Computed values

## Cd₄SSeTe₂ in I-42m, #121
Stillinger-Weber (force field) results
K0: 48 GPa

## MgZn₃Se₂Te₂ in Cm, #8
r²SCAN results
mh* (harmonic average over directions): 0.304 m₀